Computed values

According to HSE06, ordered Hg0.6Zn0.4Te in I-4m2 (+1.2% uniaxial deformation along [001]) has a calculated band gap of 0.63 eV.
According to GFN1-xTB (tight binding), zinc-blende BeSe in F-43m (+1.5% (001) biaxial strain) has a volume of 17.3 Å³ per atom.
At the LDA level, Mo2RuNi in I4/mmm (remark: doubtful: it includes the strain energy of another functional's geometry) shows an energy relative to the P4/mmm structure of 12.46 meV/atom.
At the r²SCAN+SOC level, YScGa2 in Amm2 shows a calculated band gap of 0.00 eV.
At the LDA level, TiAuAl2 in P4/mmm shows a formation energy of -0.57 eV per atom.
According to PBEsol, Ca2RhPt3 in R-3m has a bulk modulus of 151 GPa.
According to MACE-MPA-0 (machine-learned potential), ScAlTa2O8 in Cmmm has a bulk modulus of 190 GPa.
At the HSEsol level, VRuAuZn in F-43m shows a volume of 14.2 Å³ per atom.